Crystal & Symmetry & Functional & Result \\
\hline
Tl2GeF6 & Fm-3m & PBEsol & minimum optical phonon frequency ω$_{min}$ at the Γ point (imaginary modes negative) 41.63 cm-1; relative permittivity ε$_{r}$ (electronic contribution, averaged over directions) 2.761; polarization-averaged long-wavelength refractive index 1.662; optical anisotropy Δn (n$_{e}$ − n$_{o}$) 0.000 \\
AgCu$_{3}$Ni$_{2}$Sn$_{2}$ & R$\bar{3}$m & PBEsol & minimum optical phonon frequency ω$_{min}$ at the Γ point (imaginary modes negative) 63.48 cm-1 \\
CoAl$_{5}$ & P$\bar{3}$m1 & MACE-MPA-0 (machine-learned potential) & minimum optical phonon frequency ω$_{min}$ at the Γ point (imaginary modes negative) 66.47 cm-1 \\
CoPt & I4$_{1}$/amd & PBEsol & minimum optical phonon frequency ω$_{min}$ at the Γ point (imaginary modes negative) 137.9 cm-1 \\